First-principles data

[r2SCAN+rVV10] trigonal GaTeCl (space group P3m1, trigonal): magnetization M = 0.0 μB per atom
[r²SCAN] tetragonal BaSr2S3 (space group I4/mmm, tetragonal): magnetization M = 0.0 μB per atom